monoclinic ordered Cd0.25Zn0.75Se0.5Te0.5(010) surface [Cm, #8] (t_film = 6.3 Å) was studied in r2SCAN+D3(BJ), where its E_vac − E_VBM equals 5.8 eV. The (100) surface of Rb4IrO4 [I4/m] (16.3 Å film) was studied in r²SCAN (remark: not the ground state), where its E_vac − E_VBM equals 1.4 eV.